Computed values

| compound | case | functional | remark | result |
|---|---|---|---|---|
| low-density amorphous InGaZnO<sub>4</sub> (5.53 g/cm³) | O atom (bonded to 1 In and 2 Ga; 3.13 Å from the defect) at an O vacancy (charge 0; the missing O was bonded to 3 In; nearest metals In at 1.8 Å, In at 2.3 Å, In at 2.3 Å, Ga at 3.6 Å and Zn at 3.6 Å) | r²SCAN | such values missed their lab check; a learned potential made the glass | C_Q (e²qQ/h) of ¹⁷O 4.33 MHz; electric-field-gradient (EFG) asymmetry η 0.55 |
| amorphous 4:2:3 indium-gallium-zinc oxide | O atom (bonded to 1 In, 1 Ga and 1 Zn at 1.81 to 2.09 Å), defect-free, quenched sample 3 | HSE06 on r2SCAN geometries | such values missed their lab check; a learned potential made the glass; the sign means little, as η is near 1 | C_Q (e²qQ/h) of ¹⁷O 5.25 MHz |
| amorphous In-Ga-Zn oxide (In:Ga:Zn = 2:1:2) | O atom (bonded to 2 In and 2 Zn; 2.88 Å from the defect) at an O vacancy holding one H (charge +1; as H on metal; the missing O was bonded to 3 In and 1 Ga; nearest metals Ga at 1.8 Å, In at 2.4 Å, In at 2.5 Å, In at 2.5 Å and Ga at 3.6 Å) | LAK on r2SCAN geometries | such values missed their lab check; a learned potential made the glass | C_Q (e²qQ/h) of ¹⁷O -1.84 MHz |
| amorphous 3:1:2 indium-gallium-zinc oxide | O atom (bonded to 2 In and 2 Zn at 1.99 to 2.15 Å), defect-free, quenched sample 1 | LAK on r2SCAN geometries | such values missed their lab check; a learned potential made the glass | C_Q (e²qQ/h) of ¹⁷O 1.63 MHz |
| a-In-Zn-O (cation ratio In:Zn = 1:3) | O atom (bonded to 1 In and 3 Zn; 3.71 Å from the defect) at an O vacancy (charge 0; the missing O was bonded to 2 In and 2 Zn; nearest metals In at 1.4 Å, Zn at 2.1 Å, In at 2.7 Å, Zn at 3.2 Å and Zn at 3.3 Å) | LAK on r2SCAN geometries | such values missed their lab check; a learned potential made the glass; includes a lasting rearrangement of the glass; the sign means little, as η is near 1 | C_Q (e²qQ/h) of ¹⁷O -1.42 MHz |
| amorphous 1:1:4 indium-gallium-zinc oxide | O atom (bonded to 1 In and 3 Zn at 2.00 to 2.23 Å), defect-free, quenched sample 1 | LAK on r2SCAN geometries | such values missed their lab check; a learned potential made the glass | C_Q (e²qQ/h) of ¹⁷O 3.28 MHz |
| amorphous 3:1:1 indium-gallium-zinc oxide | O atom (bonded to 1 In and 3 Zn; 3.16 Å from the defect) at interstitial H (charge -1; as a hydroxyl; nearest metals In at 2.5 Å, Zn at 2.7 Å, In at 2.7 Å, In at 2.8 Å and In at 3.1 Å) | HSE06 on r2SCAN geometries | such values missed their lab check; a learned potential made the glass; it may ionize in a larger cell; metals trap two of the electrons, and in HSE06 such forms are almost never as stable as charge +1; includes a lasting rearrangement of the glass | C_Q (e²qQ/h) of ¹⁷O -3.45 MHz |
| a-In-Ga-O (cation ratio In:Ga = 1:2) | O atom (bonded to 3 Ga; 2.82 Å from the defect) at interstitial H (charge +1; as a hydroxyl; nearest metals Ga at 2.5 Å, Ga at 2.5 Å, Ga at 2.7 Å, Ga at 3.3 Å and Ga at 3.5 Å) | LAK on r2SCAN geometries | such values missed their lab check; a learned potential made the glass | C_Q (e²qQ/h) of ¹⁷O 3.79 MHz |
| a-In-Ga-O (cation ratio In:Ga = 1:1) | O atom (bonded to 1 In and 2 Ga; 3.51 Å from the defect) at an O vacancy holding one H (charge -1; as H on metal; the missing O was bonded to 1 In and 2 Ga; nearest metals In at 1.5 Å, Ga at 1.7 Å, Ga at 2.7 Å, Ga at 3.5 Å and In at 3.7 Å) | LAK on r2SCAN geometries | such values missed their lab check; a learned potential made the glass; metals trap two of the electrons, and in HSE06 such forms are almost never as stable as charge +1 | C_Q (e²qQ/h) of ¹⁷O 4.17 MHz |
| amorphous In-Ga-Zn oxide (In:Ga:Zn = 1:3:2) | O atom (bonded to 1 In, 1 Ga and 2 Zn; 2.45 Å from the defect) at an O vacancy (charge +2; the missing O was bonded to 2 In and 2 Zn; nearest metals In at 2.0 Å, In at 2.2 Å, Zn at 2.7 Å, Zn at 3.2 Å and Zn at 3.7 Å) | HSE06 on r2SCAN geometries | such values missed their lab check; a learned potential made the glass; the sign means little, as η is near 1 | C_Q (e²qQ/h) of ¹⁷O -3.57 MHz |
| In<sub>2</sub>O<sub>3</sub> in the amorphous state | O atom (bonded to 3 In; to 4 In without the defect; 1.74 Å from the defect) at interstitial H (charge -1; as a hydroxyl; nearest metals In at 2.6 Å, In at 2.7 Å, In at 2.8 Å, In at 2.8 Å and In at 3.1 Å) | r²SCAN | such values missed their lab check; a learned potential made the glass; it may ionize in a larger cell; metals trap two of the electrons, and in HSE06 such forms are almost never as stable as charge +1; includes a lasting rearrangement of the glass | C_Q (e²qQ/h) of ¹⁷O 4.43 MHz; electric-field-gradient (EFG) asymmetry η 0.47 |
| a-In-Ga-O (cation ratio In:Ga = 2:1) | O atom (bonded to 1 In and 2 Ga; 3.54 Å from the defect) at interstitial H (charge -1; as a hydroxyl; nearest metals Ga at 2.4 Å, In at 2.5 Å, Ga at 2.6 Å, In at 2.6 Å and In at 2.7 Å) | r²SCAN | such values missed their lab check; a learned potential made the glass; metals trap two of the electrons, and in HSE06 such forms are almost never as stable as charge +1 | C_Q (e²qQ/h) of ¹⁷O -4.04 MHz; electric-field-gradient (EFG) asymmetry η 0.65 |